titanium disilicide (TiSi$_2$) (space group Fddd), Co dissolved, rich conditions defined by equilibrium with the elemental solids or by vacancy formation energies falling to zero, other intermetallic or compound phases disregarded by optB86b-vdW on r²SCAN geometries (remark: the same calculation in r2SCAN missed its lab check; this route is in doubt) → activation energy for Ti-vacancy-mediated diffusion at equilibrium under Ti-rich conditions, referenced to the most stable site 8.77 eV, equilibrium activation energy for diffusion by the Si vacancy mechanism, relative to its most stable site (Ti-rich limit) 1.95 eV, equilibrium activation energy for diffusion by the Ti vacancy mechanism, relative to its most stable site (Si-rich limit) 5.94 eV, activation energy for Si-vacancy-mediated diffusion at equilibrium under Si-rich conditions, referenced to the most stable site 4.08 eV
Ti5Si3 (space group P63/mcm), dissolved Mo, rich limits set by the pure elements or spontaneous vacancies, ignoring other compounds by RPBE on r²SCAN geometries (remark: the same calculation in r2SCAN missed its lab check; this route is in doubt) → activation energy for Ti-vacancy-mediated diffusion at equilibrium under Ti-rich conditions, referenced to the most stable site 5.53 eV, equilibrium activation energy for diffusion by the Ti vacancy mechanism, relative to its most stable site (Si-rich limit) 4.33 eV